First-principles data

1. interstitial H in amorphous Ga-Zn oxide (Ga:Zn = 2:1), charge -1, as a hydroxyl whose O is bonded to Ga at 1.89 Å, Zn at 2.07 Å, with the next O 2.49 Å from H: DFT-r2SCAN (remark: a learned potential made the glass; this method's wavenumbers just missed their lab check) harmonic ν(O-H) 3711 cm-1, R_O-H 0.968 Å, Bader net charge on hydrogen 0.59 e
2. hydrogen interstitial defect in amorphous In-Ga-Zn oxide of metal composition In:Ga:Zn = 2:1:2, charge state q = +1, hydroxyl with r(O–In) = 2.08, 2.15 Å and r(H···O) = 1.74 Å to the next O: DFT-r2SCAN (remark: a learned potential made the glass; this method's wavenumbers just missed their lab check) harmonic ν(O-H) 3321 cm-1, R_O-H 0.985 Å, Bader net charge on hydrogen 0.61 e
3. hydrogen interstitial defect in amorphous In-Ga-Zn oxide of metal composition In:Ga:Zn = 2:2:1, in charge state +1, bonded as H–O(In)3 with O–In distances 2.22, 2.28, 2.42 Å, next O 2.29 Å from H: DFT-r2SCAN (remark: a learned potential made the glass; this method's wavenumbers just missed their lab check) harmonic ν(O-H) 3618 cm-1, R_O-H 0.973 Å, Bader net charge on hydrogen 0.59 e
4. interstitial H in amorphous In-Ga-Zn oxide (In:Ga:Zn = 1:1:4), charge +1, as a hydroxyl whose O is bonded to Zn at 2.05 Å, Zn at 2.05 Å, Zn at 2.15 Å, with the next O 1.9 Å from H: DFT-r2SCAN (remark: a learned potential made the glass; this method's wavenumbers just missed their lab check) harmonic ν(O-H) 3332 cm-1, R_O-H 0.987 Å, Bader net charge on hydrogen 0.61 e
5. hydrogen interstitial (H_i) in amorphous Ga-Zn oxide with Ga:Zn = 1:2, hydroxyl on Ga and Zn (O–metal distances 1.85 and 2.00 Å in that order), charge -1, closest O to H outside the hydroxyl at 1.86 Å: DFT-r2SCAN (remark: a learned potential made the glass; this method's wavenumbers just missed their lab check) harmonic ν(O-H) 3406 cm-1, R_O-H 0.981 Å, Bader net charge on hydrogen 0.60 e
6. interstitial H in amorphous InGaZnO4 of low density (4.75 g/cm³), charge -1, as a hydroxyl whose O is bonded to Zn at 1.97 Å, Zn at 2.09 Å, with the next O 2.07 Å from H: DFT-r2SCAN (remark: a learned potential made the glass; this method's wavenumbers just missed their lab check) harmonic ν(O-H) 3553 cm-1, R_O-H 0.975 Å, Bader net charge on hydrogen 0.59 e
7. interstitial H in amorphous In-Ga-Zn oxide (In:Ga:Zn = 2:1:1), charge +1, as a hydroxyl whose O is bonded to Ga at 1.99 Å, In at 2.17 Å, Zn at 2.20 Å, with the next O 1.77 Å from H: DFT-r2SCAN (remark: a learned potential made the glass; this method's wavenumbers just missed their lab check) harmonic ν(O-H) 3338 cm-1, R_O-H 0.984 Å, Bader net charge on hydrogen 0.62 e
8. a-In2O3 with interstitial H, charge state q = +1, hydroxyl with r(O–In) = 2.17, 2.35 Å and r(H···O) = 1.71 Å to the next O: DFT-r2SCAN (remark: a learned potential made the glass; this method's wavenumbers just missed their lab check) harmonic ν(O-H) 3106 cm-1, R_O-H 0.995 Å, Bader net charge on hydrogen 0.58 e
9. hydrogen interstitial (H_i) in amorphous In-Ga oxide with In:Ga = 1:1, hydroxyl on Ga and In (O–metal distances 1.85 and 2.14 Å in that order), charge +1, closest O to H outside the hydroxyl at 1.77 Å: DFT-r2SCAN (remark: a learned potential made the glass; this method's wavenumbers just missed their lab check) harmonic ν(O-H) 3277 cm-1, R_O-H 0.989 Å, Bader net charge on hydrogen 0.63 e
10. hydrogen interstitial (H_i) in amorphous In-Ga oxide with In:Ga = 1:5, charge state q = -1, hydroxyl with r(O–Ga) = 1.94, 2.16 Å and r(H···O) = 1.73 Å to the next O: DFT-r2SCAN (remark: a learned potential made the glass; this method's wavenumbers just missed their lab check) harmonic ν(O-H) 3429 cm-1, R_O-H 0.978 Å, Bader net charge on hydrogen 0.61 e
11. hydrogen interstitial defect in amorphous In-Ga-Zn oxide of metal composition In:Ga:Zn = 1:3:2, charge +1, hydroxyl O bonded to Ga at 1.97 Å and Zn at 2.00 and 2.08 Å, next O at 1.62 Å from H: DFT-r2SCAN (remark: a learned potential made the glass; this method's wavenumbers just missed their lab check) harmonic ν(O-H) 2782 cm-1, R_O-H 1.013 Å, Bader net charge on hydrogen 0.63 e
12. hydrogen interstitial defect in amorphous In-Ga-Zn oxide of metal composition In:Ga:Zn = 3:2:1, charge -1, hydroxyl O bonded to Ga at 2.07 Å and In at 2.20 and 2.26 Å, next O at 1.97 Å from H: DFT-r2SCAN (remark: a learned potential made the glass; this method's wavenumbers just missed their lab check) harmonic ν(O-H) 3473 cm-1, R_O-H 0.979 Å, Bader net charge on hydrogen 0.60 e
13. interstitial H in amorphous In-Ga-Zn oxide (In:Ga:Zn = 10:1:1), charge +1, as a hydroxyl whose O is bonded to In at 2.14 Å, In at 2.20 Å, with the next O 1.98 Å from H: DFT-r2SCAN (remark: a learned potential made the glass; this method's wavenumbers just missed their lab check) harmonic ν(O-H) 3515 cm-1, R_O-H 0.977 Å, Bader net charge on hydrogen 0.60 e
14. hydrogen interstitial defect in amorphous In-Ga-Zn oxide of metal composition In:Ga:Zn = 1:3:6, hydroxyl on Ga and Zn (O–metal distances 1.86 and 1.93 Å in that order), charge +1, closest O to H outside the hydroxyl at 1.44 Å: DFT-r2SCAN (remark: a learned potential made the glass; this method's wavenumbers just missed their lab check) harmonic ν(O-H) 2582 cm-1, R_O-H 1.023 Å, Bader net charge on hydrogen 0.64 e
15. interstitial H in amorphous In-Zn oxide (In:Zn = 5:1), charge -1, as a hydroxyl whose O is bonded to Zn at 2.18 Å, In at 2.27 Å, In at 2.37 Å, with the next O 2.16 Å from H: DFT-r2SCAN (remark: a learned potential made the glass; this method's wavenumbers just missed their lab check) harmonic ν(O-H) 3622 cm-1, R_O-H 0.970 Å, Bader net charge on hydrogen 0.55 e
16. hydrogen interstitial (H_i) in amorphous In-Ga oxide with In:Ga = 2:1, hydrogen forming a hydroxyl on oxygen bound to In, Ga and In at 2.18, 2.24 and 2.25 Å, closest other O 2.02 Å from H, charge state +1: DFT-r2SCAN (remark: a learned potential made the glass; this method's wavenumbers just missed their lab check) harmonic ν(O-H) 3476 cm-1, R_O-H 0.979 Å, Bader net charge on hydrogen 0.60 e
17. interstitial H in amorphous In-Ga oxide (In:Ga = 1:2), charge -1, as a hydroxyl whose O is bonded to Ga at 1.94 Å, In at 2.13 Å, with the next O 1.72 Å from H: DFT-r2SCAN (remark: a learned potential made the glass; this method's wavenumbers just missed their lab check) harmonic ν(O-H) 3314 cm-1, R_O-H 0.984 Å, Bader net charge on hydrogen 0.62 e
18. hydrogen interstitial defect in amorphous In-Ga-Zn oxide of metal composition In:Ga:Zn = 1:4:1, hydrogen forming a hydroxyl on oxygen bound to Ga, In and Ga at 1.91, 2.22 and 2.30 Å, closest other O 1.52 Å from H, charge state +1: DFT-r2SCAN (remark: a learned potential made the glass; this method's wavenumbers just missed their lab check) harmonic ν(O-H) 2609 cm-1, R_O-H 1.022 Å, Bader net charge on hydrogen 0.62 e
19. hydrogen interstitial defect in amorphous In-Ga-Zn oxide of metal composition In:Ga:Zn = 2:1:3, charge state q = -1, hydroxyl with r(O–In) = 2.11, 2.25 Å and r(H···O) = 2.0 Å to the next O: DFT-r2SCAN (remark: a learned potential made the glass; this method's wavenumbers just missed their lab check) harmonic ν(O-H) 3458 cm-1, R_O-H 0.980 Å, Bader net charge on hydrogen 0.59 e
20. interstitial H in amorphous In-Ga-Zn oxide (In:Ga:Zn = 1:2:1), charge -1, as a hydroxyl whose O is bonded to Ga at 1.95 Å, In at 2.14 Å, with the next O 1.55 Å from H: DFT-r2SCAN (remark: a learned potential made the glass; this method's wavenumbers just missed their lab check) harmonic ν(O-H) 2893 cm-1, R_O-H 1.008 Å, Bader net charge on hydrogen 0.64 e
21. hydrogen interstitial (H_i) in amorphous Ga-Zn oxide with Ga:Zn = 1:1, in charge state +1, bonded as H–O(Zn)3 with O–Zn distances 2.04, 2.08, 2.15 Å, next O 2.01 Å from H: DFT-r2SCAN (remark: a learned potential made the glass; this method's wavenumbers just missed their lab check) harmonic ν(O-H) 3444 cm-1, R_O-H 0.983 Å, Bader net charge on hydrogen 0.61 e
22. hydrogen interstitial defect in amorphous In-Ga-Zn oxide of metal composition In:Ga:Zn = 2:3:1, charge -1, hydroxyl O bonded to Ga at 1.90 Å and In at 2.22 and 2.54 Å, next O at 2.2 Å from H: DFT-r2SCAN (remark: a learned potential made the glass; this method's wavenumbers just missed their lab check) harmonic ν(O-H) 3557 cm-1, R_O-H 0.977 Å, Bader net charge on hydrogen 0.60 e
23. hydrogen interstitial (H_i) in amorphous Ga-Zn oxide with Ga:Zn = 5:1, in charge state -1, bonded as H–O(Ga)2(Zn) with O–Ga 1.94, 2.03 Å and O–Zn 2.10 Å, next O 1.48 Å from H: DFT-r2SCAN (remark: a learned potential made the glass; this method's wavenumbers just missed their lab check) harmonic ν(O-H) 2634 cm-1, R_O-H 1.019 Å, Bader net charge on hydrogen 0.64 e
24. interstitial H in amorphous In-Sn-Zn oxide (In:Sn:Zn = 1:1:1), charge +1, as a hydroxyl whose O is bonded to Zn at 1.97 Å, Zn at 2.05 Å, In at 2.30 Å, with the next O 1.59 Å from H: DFT-r2SCAN (remark: a learned potential made the glass; this method's wavenumbers just missed their lab check) harmonic ν(O-H) 2964 cm-1, R_O-H 1.001 Å, Bader net charge on hydrogen 0.61 e